Q: What does r²SCAN give for rhombohedral scandium nickel boride Sc2Ni6B (R-3m)?
A: The Bader volume averaged over Sc sites is 9.6 Å^3, the Bader volume averaged over Ni sites is 13.2 Å^3 and the Bader volume averaged over B sites is 7.7 Å^3.

Task: estimate the r²SCAN result for tetragonal Y-V-Ni compound Y2VNi9 (P4/mmm).
Answer: Bader volume averaged over Y sites 12.7 Å^3, Bader volume averaged over V sites 9.3 Å^3 and Bader volume averaged over Ni sites 13.3 Å^3

Task: estimate the r²SCAN result for orthorhombic Zr-Rh-Pt compound Zr2Rh3Pt3 (Pmmm).
Answer: Bader volume averaged over Zr sites 11.6 Å^3, Bader volume averaged over Rh sites 15.9 Å^3 and Bader volume averaged over Pt sites 18.2 Å^3

Q: What does r2SCAN+U give for orthorhombic strontium cobalt tantalum oxide Sr3CoTaO7 (Fmm2)?
A: The Bader volume averaged over Sr sites is 16.6 Å^3, the Bader volume averaged over Co sites is 7.7 Å^3, the Bader volume averaged over Ta sites is 8.7 Å^3 and the Bader volume averaged over O sites is 13.8 Å^3.

Task: estimate the r2SCAN+rVV10 result for 1T-tantalum disulphide.
Answer: Bader volume averaged over Ta sites 12.1 Å^3 and Bader volume averaged over S sites 23.1 Å^3

Q: What does r2SCAN+rVV10 give for rhombohedral potassium sodium iodide K5Na3I8 (R-3m)?
A: The Bader volume averaged over K sites is 22.3 Å^3, the Bader volume averaged over Na sites is 10.8 Å^3 and the Bader volume averaged over I sites is 60.1 Å^3.

Task: estimate the r²SCAN result for trigonal yttrium magnesium arsenide YMg2As2 (P-3m1).
Answer: Bader volume averaged over Y sites 17.2 Å^3, Bader volume averaged over Mg sites 6.5 Å^3 and Bader volume averaged over As sites 40.5 Å^3

Task: estimate the r²SCAN result for monoclinic CsTi3O(PO4)(P2O7)2 (Cm).
Answer: Bader volume averaged over Cs sites 38.0 Å^3, Bader volume averaged over Ti sites 6.8 Å^3, Bader volume averaged over P sites 2.8 Å^3 and Bader volume averaged over O sites 16.1 Å^3

Task: estimate the r²SCAN result for monoclinic Ca-La-Co-Ga compound Ca2LaCo4Ga2 (C2/m).
Answer: Bader volume averaged over Ca sites 14.6 Å^3, Bader volume averaged over La sites 24.9 Å^3, Bader volume averaged over Co sites 19.1 Å^3 and Bader volume averaged over Ga sites 21.7 Å^3

Task: estimate the r²SCAN result for CrNi12Zn3 (P4/mmm).
Answer: Bader volume averaged over Cr sites 9.6 Å^3, Bader volume averaged over Ni sites 11.2 Å^3 and Bader volume averaged over Zn sites 10.4 Å^3

Q: What does r²SCAN give for cubic Ti-Ni-Zn compound TiNiZn2 (F-43m)?
A: The Bader volume averaged over Ti sites is 10.2 Å^3, the Bader volume averaged over Ni sites is 15.2 Å^3 and the Bader volume averaged over Zn sites is 13.6 Å^3.

Task: estimate the r2SCAN+U+rVV10 result for monoclinic thallium iron chloride TlFe2Cl6 (C2).
Answer: Bader volume averaged over Tl sites 32.7 Å^3, Bader volume averaged over Fe sites 12.5 Å^3 and Bader volume averaged over Cl sites 32.9 Å^3

Q: What does r2SCAN+rVV10 give for K5AgBi2 (R-3m)?
A: The Bader volume averaged over K sites is 25.9 Å^3, the Bader volume averaged over Ag sites is 40.4 Å^3 and the Bader volume averaged over Bi sites is 67.5 Å^3.

Q: What does r2SCAN+U give for monoclinic nickel(II) metaborate (C2/c)?
A: The Bader volume averaged over Ni sites is 8.6 Å^3, the Bader volume averaged over B sites is 1.2 Å^3 and the Bader volume averaged over O sites is 10.7 Å^3.

Q: What does r²SCAN give for orthorhombic Y-Ir-In compound YIrIn2 (Cmcm)?
A: The Bader volume averaged over Y sites is 16.4 Å^3, the Bader volume averaged over Ir sites is 26.6 Å^3 and the Bader volume averaged over In sites is 22.2 Å^3.

Task: estimate the r²SCAN result for rhombohedral strontium nitride bromide (R-3m).
Answer: Bader volume averaged over Sr sites 19.2 Å^3, Bader volume averaged over N sites 23.2 Å^3 and Bader volume averaged over Br sites 36.5 Å^3

Q: What does r²SCAN give for Y3RuIn3Ge2 (P-62m)?
A: The Bader volume averaged over Y sites is 16.6 Å^3, the Bader volume averaged over Ru sites is 23.9 Å^3, the Bader volume averaged over In sites is 22.5 Å^3 and the Bader volume averaged over Ge sites is 28.9 Å^3.

Q: What does r²SCAN give for rhombohedral Sc8CAs3Se3 (R-3m)?
A: The Bader volume averaged over Sc sites is 12.5 Å^3, the Bader volume averaged over C sites is 19.5 Å^3, the Bader volume averaged over As sites is 32.7 Å^3 and the Bader volume averaged over Se sites is 31.9 Å^3.

Q: What does r²SCAN give for orthorhombic La-Ag-In compound La3Ag4In4 (Immm)?
A: The Bader volume averaged over La sites is 25.1 Å^3, the Bader volume averaged over Ag sites is 26.0 Å^3 and the Bader volume averaged over In sites is 24.8 Å^3.

Q: What does r²SCAN give for SrPaNbO6 (P-31c)?
A: The Bader volume averaged over Sr sites is 18.1 Å^3, the Bader volume averaged over Pa sites is 16.3 Å^3, the Bader volume averaged over Nb sites is 9.1 Å^3 and the Bader volume averaged over O sites is 16.3 Å^3.

Q: What does r²SCAN give for cubic yttrium palladium phosphide Y2Pd6P (Fm-3m)?
A: The Bader volume averaged over Y sites is 14.5 Å^3, the Bader volume averaged over Pd sites is 19.3 Å^3 and the Bader volume averaged over P sites is 12.6 Å^3.

Q: What does r2SCAN+rVV10 give for orthorhombic chromic anhydride (Ama2)?
A: The Bader volume averaged over Cr sites is 7.2 Å^3 and the Bader volume averaged over O sites is 15.9 Å^3.

Q: What does r²SCAN give for tetragonal V-Mo compound V5Mo4 (I4/mmm)?
A: The Bader volume averaged over V sites is 11.7 Å^3 and the Bader volume averaged over Mo sites is 17.3 Å^3.

Q: What does r2SCAN+rVV10 give for Te2Se (Pnnm)?
A: The Bader volume averaged over Te sites is 35.4 Å^3 and the Bader volume averaged over Se sites is 26.9 Å^3.

Q: What does r2SCAN+U give for orthorhombic barium chromium tantalum oxide Ba3Cr2TaO9 (Ama2)?
A: The Bader volume averaged over Ba sites is 21.3 Å^3, the Bader volume averaged over Cr sites is 7.2 Å^3, the Bader volume averaged over Ta sites is 8.9 Å^3 and the Bader volume averaged over O sites is 12.4 Å^3.

Q: What does r²SCAN give for cubic rhodium germanide Rh2Ge (Fm-3m)?
A: The Bader volume averaged over Rh sites is 17.2 Å^3 and the Bader volume averaged over Ge sites is 11.9 Å^3.

Task: estimate the r²SCAN result for rhombohedral Ba2Pt6SiP (R-3m).
Answer: Bader volume averaged over Ba sites 24.1 Å^3, Bader volume averaged over Pt sites 22.1 Å^3, Bader volume averaged over Si sites 10.7 Å^3 and Bader volume averaged over P sites 13.3 Å^3

Task: estimate the r2SCAN+rVV10 result for monoclinic Ba8N2S (C2/m).
Answer: Bader volume averaged over Ba sites 59.9 Å^3, Bader volume averaged over N sites 25.6 Å^3 and Bader volume averaged over S sites 37.1 Å^3

Q: What does r2SCAN+U give for rhombohedral NaNiP3O9 (R3)?
A: The Bader volume averaged over Na sites is 10.3 Å^3, the Bader volume averaged over Ni sites is 8.7 Å^3, the Bader volume averaged over P sites is 2.9 Å^3 and the Bader volume averaged over O sites is 16.5 Å^3.

Task: estimate the r²SCAN result for monoclinic Y2Fe2Si2C (C2/m).
Answer: Bader volume averaged over Y sites 14.6 Å^3, Bader volume averaged over Fe sites 13.6 Å^3, Bader volume averaged over Si sites 19.9 Å^3 and Bader volume averaged over C sites 13.5 Å^3

Q: What does r2SCAN+rVV10 give for monoclinic Ba6Au2NS (P21/c)?
A: The Bader volume averaged over Ba sites is 32.4 Å^3, the Bader volume averaged over Au sites is 49.4 Å^3, the Bader volume averaged over N sites is 20.3 Å^3 and the Bader volume averaged over S sites is 33.9 Å^3.

Task: estimate the r2SCAN+rVV10 result for tetragonal Sr8Bi4OF2 (I4/mmm).
Answer: Bader volume averaged over Sr sites 20.5 Å^3, Bader volume averaged over Bi sites 58.7 Å^3, Bader volume averaged over O sites 17.6 Å^3 and Bader volume averaged over F sites 13.9 Å^3